Computed values

vdW-DF-cx predicts that In4GaAl3Sb8 [R3m] has a theoretical gap between the highest occupied and lowest unoccupied levels of 0.000 eV.
GGA-PBEsol gives the point defect Zn_Sn in L12 Pd₃Sn (1 in every 8 substituted) a theoretical gap between the highest occupied and lowest unoccupied levels of 0.000 eV.
HSE predicts that the neutral point defect V_S (next to 6 Pb) in SnPbS₂ [Pmmm, no. 47] (supercell of 24 atoms) has a theoretical gap between the highest occupied and lowest unoccupied levels of 0.051 eV.
vdW-DF2 predicts that a neutral Ga vacancy (site 7 of 7) in InGa7PSb7 [Cm] (32-atom cell) has a theoretical gap between the highest occupied and lowest unoccupied levels of 0.000 eV.
r²SCAN+D3(BJ)+SOC predicts that a neutral Sc-on-Rh antisite (next to 8 Sc) in Sc4Rh5In [P4/mmm] (40-atom cell) has a theoretical gap between the highest occupied and lowest unoccupied levels of 0.000 eV.
DD-RSH-CAM gives In substituting for Mn in ScMnF5 [C2/c] (1 in 4) a theoretical gap between the highest occupied and lowest unoccupied levels of 4.008 eV, a total spin moment per cell of 16 Bohr magnetons and a maximum local spin moment of 4.493 Bohr magnetons.
r²SCAN gives the neutral point defect V_O (5-fold site) in Ba₂AgSbO₆ [I4/m, no. 87] (supercell of 50 atoms) a theoretical gap between the highest occupied and lowest unoccupied levels of 0.178 eV.
r²SCANh predicts that Te substituting for I in NbSe2IBr [P-1] (1 in 6) has a theoretical gap between the highest occupied and lowest unoccupied levels of 0.946 eV, a total spin moment per cell of 1 Bohr magnetons and a maximum local spin moment of 0.482 Bohr magnetons.
HSE gives the neutral point defect V_Al (site 4 of 4) in In₂Al₄PSb₅ [P1, no. 1] (supercell of 24 atoms) a theoretical gap between the highest occupied and lowest unoccupied levels of 0.000 eV.
HSE gives Tl₂PdFBr₃ [Amm2, no. 38] a theoretical gap between the highest occupied and lowest unoccupied levels of 1.615 eV.
EV93 gives Ge substituting for Sb (5-fold site) in a sheet of InSb2S4F (1 in 8) a theoretical gap between the highest occupied and lowest unoccupied levels of 0.605 eV.
rVV10 gives the neutral point defect V_Te (site 1 of 7) in ordered W₀.₂₅Mo₀.₇₅S₀.₂₅Te₁.₇₅ [Cm, no. 8] (supercell of 24 atoms) a theoretical gap between the highest occupied and lowest unoccupied levels of 0.197 eV.
HSE predicts that Fe substituting for Li in ferroelectric LiNbO3 [R3c] (1 in 8) has a theoretical gap between the highest occupied and lowest unoccupied levels of 0.000 eV, a total spin moment per cell of 3 Bohr magnetons and a maximum local spin moment of 3.677 Bohr magnetons.
r²SCAN50 predicts that the neutral point defect V_Al in Al₂WO₆ [P3̄1m, no. 162] (supercell of 27 atoms) has a theoretical gap between the highest occupied and lowest unoccupied levels of 3.918 eV, a total spin moment per cell of 3 Bohr magnetons and a maximum local spin moment of 0.560 Bohr magnetons.
GGA-PBEsol predicts that the point defect Ir_W in 2H-tungsten telluride (1 in every 8 substituted) has a theoretical gap between the highest occupied and lowest unoccupied levels of 0.000 eV.
HSE gives Sc substituting for Ge in half-Heusler TiPtGe [F-43m] (1 in 8) (remark: doubtful: the run may have ended in a false, metastable or unconverged electronic or spin state) a theoretical gap between the highest occupied and lowest unoccupied levels of 0.114 eV.